## SiH(NMe2)3 adsorbed on GaN(0001), with NH2 on three in four of the top Ga atoms and NH3 on the rest, associative (non-dissociative) adsorption at 0.95 nm⁻²
r2SCAN+rVV10 results
remark: not checked against measurements; the slab has an unscreened polarization field
adsorption energy, defined as E(adsorbate/surface) − E(surface) − E(free adsorbate): -0.63 eV